Calculated properties

SOGGA run on In1 Mg1 Zr2 (space group #123) finished: density of states within about 0.4 eV of the Fermi level = 0.853 states/eV per atom
DFT-PBEsol run on Al1 As4 Ga2 In1 (space group #82) finished: volume = 24.0 Å³/atom
TM run on Cr1 Fe1 Si1 (space group #216) finished: computed band gap = 0.00 eV
r²SCAN+rVV10 run on SrMn2Sb2 (space group P-3m1), S substituting for Sb, 1 in 12 (remark: doubtful: it includes the strain energy of another functional's geometry) finished: substitution energy = -0.78 eV
DFT-PBEsol run on La8Al2Ge (space group C2/m) finished: elastic Debye temperature = 148.6 K
HSE12s run on Mg2 O3 Zn1, (001) film, about 13 Å thick ({100} on the underlying cubic axes), with Cu for the outermost Zn (remark: doubtful: this k-mesh is coarse for a metal) finished: work function = 5.68 eV
PET-OMat-S (machine-learned potential) run on Mg12Zn2AlGa (space group P4/mmm) finished: volume = 20.5 Å³/atom
DFT-PBEsol run on wurtz-stannite Cu₂CdSiS₄, Br(S) defect (site 2 of 3), 1 in 16 finished: substitution energy = 1.81 eV
DFT-HSE06 run on Ga1 In2 N3 (space group #20), Gaᵢ (q = 0) defect, 24-atom cell, from the pure elements (remark: doubtful: it includes the strain energy of another functional's geometry) finished: defect formation energy = 6.24 eV
DFT-PBEsol run on Mn1 Rh3 Sc2 (space group #65) (remark: without LO-TO splitting) finished: top optical phonon = 268 cm-1
DFT-r2SCAN run on alpha-Rb2Te (space group Pnma), (110) surface, 9.4 Å film finished: electron affinity = 1.21 eV; vs observed: Rb2Te (phase not stated): electron affinity = 0.5 eV
DFT-PBEsol run on C14 Fe₂W (remark: doubtful) finished: largest spin moment on one atom = 1.010 μB